| Crystal | Symmetry | Case | Method | Result |
|---|---|---|---|---|
| In2GaBSb2P2 | Pmm2 | - | PBEsol | formation energy 0.1 eV per atom |
| SrAgBi | P-6m2 | - | revTPSS | density of states within about 0.2 eV of the Fermi level 0.268 states/eV per atom; mean Fermi velocity 3.992 10⁵ m/s |
| BeZn3SeTe3 | Amm2, No. 38 | - | mBEEF | mean electron effective mass 0.15 electron masses |
| BaPtBiO6 (barium platinum bismuth oxide) | P312, No. 149 | uniaxial [11-20] strain of -0.5% | PBEsol | density of states within about 0.2 eV of the Fermi level 0.831 states/eV per atom; energy relative to the unstrained cell 0.112 meV/atom; uniaxial stress, positive in tension -0.421 GPa |